Computed values

LAK on r2SCAN geometries gives a Ga atom (with a share of the trapped electrons; neighbours O at 1.86, 1.94 and 1.94 Å; nearest metal Ga at 2.54 Å; 4.01 Å from the defect) at interstitial H (charge -1; as a hydroxyl; nearest metals Ga at 2.3 Å, Ga at 2.3 Å, Zn at 3.0 Å, Ga at 3.0 Å and Ga at 3.1 Å) in amorphous Ga-Zn oxide (Ga:Zn = 5:1) (remark: such values missed their lab check; a learned potential made the glass; the structure isn't a minimum in HSE06; metals trap two of the electrons) a quadrupole coupling C_Q of ⁷¹Ga of -25.9 MHz and a field-gradient asymmetry η of 0.51.

r2SCAN+rVV10 gives the band of the symmetric C-H stretch of CH3 bonded to N (2 modes per cell) at the reacting site after the step N-Hf(NH2)(NMe2)2* + NH3 → N-Hf(NH2)2(NMe2)* + HNMe2 (earlier: Hf(NMe2)4 binds at N-H and loses NMe2 as HNMe2, then NH3 replaces the grafted group's NMe2 with NH2, releasing HNMe2) on (0001) face of beta-Si3N4 carrying 6.0 NH2 sites and 6.0 NH sites per nm² (1.5 nm² cell) (remark: such values missed their lab check in r2SCAN+rVV10; the product may have lower forms) a harmonic wavenumber (intensity-weighted mean) of 2912 cm-1, an anharmonic wavenumber (Morse estimate) of 2773 cm-1 and a harmonic wavenumber with D in place of H of 2094 cm-1.

hybrid DFT (HSE06) predicts that Pb on Hf's site in monoclinic HfO2 (P21/c) (charge +1, spin 1/2, about C1 symmetry, nucleus: O with 3 Hf at 2.04 to 2.16 Å, 2.66 Å from the atom with the most spin) (remark: the sign means little, as η is near 1) has a quadrupole coupling eQVzz/h of ¹⁷O of 1.01 MHz and a field-gradient asymmetry η of 0.92.

DFT (r2SCAN) gives I-doped SnO2 (P42/mnm, 1.04% of O sites substituted, 5.7×10²⁰ cm⁻³) (periodic array of neutral dopants, at the undoped r2SCAN lattice, site symmetry m) (remark: not checked against measurements; another form is close in energy, and other methods may prefer it) a mean nearest-neighbor distance of I of 2.573 Å, a shortest nearest-neighbor distance of I of 2.516 Å, a longest nearest-neighbor distance of I of 2.601 Å, a displacement of I from the lattice site of 0.59 Å, a mean nearest-neighbor distance of the replaced atom in the undoped host of 2.064 Å and a mean linear lattice strain if the cell were freed of 0.577 %.

r2SCAN ΔSCF on r2SCAN+rVV10 geometries predicts that a Ti atom (in Cl3Ti; bonded to 3 Cl, and to 3 Ir of the surface) of the adsorbed product of the step TiCl4 → TiCl3* + Cl* on clean (111) surface of iridium (coverage 0.98 per nm²) (remark: not checked against measurements; the product may have lower forms; less sure for a transition metal in a compound) has a core-level Ti 2p3/2 binding-energy shift (relative to Ti bonded to 4 Cl in gaseous TiCl4, after adding the adsorbate-free surface's work function) of -4.20 eV, an initial-state part of the Ti 2p3/2 shift (relative to Ti bonded to 4 Cl in gaseous TiCl4, after adding the adsorbate-free surface's work function) of -0.82 eV and a final-state (screening) part of the Ti 2p3/2 shift (relative to Ti bonded to 4 Cl in gaseous TiCl4, after adding the adsorbate-free surface's work function) of -3.38 eV.

HISS predicts that an As dangling bond (backed by one Al, one Ga and one In) with added NH2 near the interface of Al2O3 on As-terminated In0.5Ga0.5As(001) (0.8 Å into the In0.5Ga0.5As from interface 2, the lower As-terminated (001) face of In0.5Ga0.5As against Al2O3) (remark: one site in one model; the defect moves or rebonds away from this site; the site was built around H, so may be tight; a lower structure may be missing; the passivant also bonds to other atoms; not checked against measurements) has a passivation reaction energy (negative if exothermic) exchanging atoms with N2 molecules and H2 molecules (Fermi level at mid-gap of In0.5Ga0.5As) of -1.38 eV and a passivation reaction energy (negative if exothermic) from NH3, releasing 1/2 H2 (Fermi level at mid-gap of In0.5Ga0.5As) of -0.16 eV.

DFT (r2SCAN) predicts that an O atom (bonded to 4 Zn; 3.33 Å from the defect) (the lower in coupling of 2 such) at an O vacancy (charge 0; the missing O was bonded to 1 In and 3 Zn; nearest metals Zn at 1.7 Å, Zn at 1.7 Å, Zn at 1.7 Å, In at 2.5 Å and In at 3.4 Å) in amorphous In-Zn oxide (In:Zn = 1:5) (remark: such values missed their lab check; a learned potential made the glass) has a quadrupole coupling C_Q of ¹⁷O of 0.98 MHz and a field-gradient asymmetry η of 0.47.

DFT (r2SCAN) gives an In atom (bonded to 6 O; 3.48 Å from the defect) at an O vacancy (charge +2; the missing O was bonded to 2 In and 2 Zn; nearest metals Zn at 2.4 Å, In at 2.6 Å, Zn at 2.6 Å, In at 2.7 Å and In at 3.3 Å) in amorphous In-Ga-Zn oxide (In:Ga:Zn = 5:1:3) (remark: such values missed their lab check, which had only other elements; a learned potential made the glass; includes a lasting rearrangement of the glass) a quadrupole coupling C_Q of ¹¹⁵In of -184 MHz and a field-gradient asymmetry η of 0.40.